Calculated properties

* YLu₃O₈ (Cm): DFT (PBEsol) (remark: without LO-TO splitting) top optical phonon 898 cm⁻¹
* ordered Ge₀.₅Sn₀.₅Se₀.₅Te₀.₅ (R3̄m): PET-OMat-S (machine-learned potential) (remark: without LO-TO splitting) top optical phonon 166 cm⁻¹
* L12 TiPt3 (Pm-3m), on the lattice of HfPt3: r2SCAN meta-GGA mean distance to the nearest neighbour 2.833 Å, mean distance from the Ti site to its 12 nearest neighbours 2.833 Å
* CdHgZnS₃ (Imm2): r2SCAN meta-GGA density 5.590 g/cm³, mean distance to the nearest neighbour 2.450 Å, lattice constant a 4.021 Å, lattice constant b 4.027 Å, lattice constant c 17.41 Å, mean distance from the S site to its 4 nearest neighbours 2.484 Å